DFT results

* Rb2PdP2 [Cmcm], neutral P-on-Pd antisite, 30-atom cell: SCAN+rVV10 total magnetic moment per cell 0.999 μB, maximum atom-resolved spin moment 0.173 μB
* CIrV₂ (112̄0) surface [R3m], slab thickness = 5.6 Å: DFT (PBEsol) γ_surf 3.53 J/m²
* InLiO₆Si₂ clinopyroxene, Al replacing Si, 1/8 substitution: DFT (PBEsol) unit cell dimension a 9.873 angstrom, b 9.118 angstrom, length of lattice vector c 5.455 angstrom, average distance from the impurity site to the 4 nearest atoms 1.750 angstrom, change in cell volume per atom 1.380 %
* As₃In₄N [P2₁], Sn replacing In (site 2 of 4), 1/16 substitution: LC-ωPBE calculated largest spacing between adjacent energy levels near the Fermi level 3.154 eV, calculated occupied-unoccupied gap 3.154 eV, total magnetic moment per cell 1 μB, maximum atom-resolved spin moment 0.168 μB
* Hf₂N₄NbV [Cm]: OFR2 DOS within ~0.4 eV of EF 0.264 states/eV per atom
* Mg5Pd [P4/mmm], (110) surface, 9.1 Å film: DFT (PBEsol) work function 3.78 eV
* HgPb₃Sn₂Te₆ [Pm], P replacing Te (next to 5 Pb and 1 Sn), 1/12 substitution: DFT (PBEsol) substitution energy E_sub 1.08 eV
* CdHgSe2 [I-42d], neutral Cd interstitial, 32-atom cell: optB86b-vdW calculated occupied-unoccupied gap 0.000 eV
* Ga₃Mg₃Zr₂ [Pmmm]: r²SCAN-L DOS within ~0.4 eV of EF 0.349 states/eV per atom
* ruthenium monoboride (112̄0) surface [P6̄m2], slab thickness = 9.9 Å: HSE06 hybrid DFT DOS within ~0.2 eV of EF 0.269 states/eV per atom
* Al₄IrNi₂Ru (112̄0) surface [R3̄m], slab thickness = 8.3 Å: r2SCAN meta-GGA γ_surf 1.83 J/m²
* TaW₇ [P4̄m2], neutral vacancy on the W sublattice (site 1 of 3), cell size N_atoms = 32: r2SCAN meta-GGA DOS within ~0.4 eV of EF 0.600 states/eV per atom
* AgCdLiSe₄Si [I4̄]: MGGAC CBM effective mass 0.24 m0
* LiRhSe₂ (101̄0) surface [P3̄m1], slab thickness = 16.3 Å: AM05 (remark: doubtful: it includes the strain energy of another functional's geometry) γ_surf 0.83 J/m²
* Ag₂SeSrTe (112̄0) surface [P3m1], slab thickness = 6.8 Å: DFT (PBEsol) ionization potential (IP) 4.30 eV
* Mo₅Nb₆Pt [C2/m]: r2SCAN meta-GGA DOS within ~0.4 eV of EF 0.561 states/eV per atom
* CuPd₂Sn₄ (101̄1) surface [R3̄m], slab thickness = 7.4 Å: HSE06 hybrid DFT calculated bandgap energy 0.00 eV
* Ni2AgIn2 [P3m1], (11-20) surface, 8.6 Å film: r2SCAN meta-GGA work function 4.40 eV
* B₄Zr₃ [Immm], neutral vacancy on the Zr sublattice (12-fold site), cell size N_atoms = 35: r2SCAN meta-GGA DOS within ~0.4 eV of EF 0.481 states/eV per atom
* BiInSn [F4̄3m]: r2SCAN meta-GGA V/N 33.7 A^3/atom
* Ba₃In₂Pd₇, slab model of the (100) surface, roughly 14 angstroms thick, using the ordered phase's crystallographic axes: DFT (PBEsol) (remark: doubtful: a label or description may not fit the structure that was computed) DOS within ~0.2 eV of EF 0.483 states/eV per atom
* MgO₆SiY₂ [R3̄], neutral vacancy on the Mg sublattice, cell size N_atoms = 40: r²SCAN+D3(BJ) total magnetic moment per cell 2 μB, maximum atom-resolved spin moment 0.211 μB
* Rb3NiO2, (100) film, about 9 Å thick, with K for the outermost Rb: DFT (PBEsol) calculated bandgap energy 0.00 eV
* HfN₅Ti₄ [I4/mmm], Bi replacing Hf, 1/5 substitution: HISS (remark: doubtful: the cells may differ in a second way, such as a distortion that only some of them made, so their differences needn't come from the stated change) DOS within ~0.4 eV of EF 0.172 states/eV per atom